{"formula": "AuCoFe₂(110)", "sg": "Pmmm, orthorhombic", "case": "6.5 Å thick film", "xc": "DFT-PBE", "surface energy σ [J/m^2]": 1.56}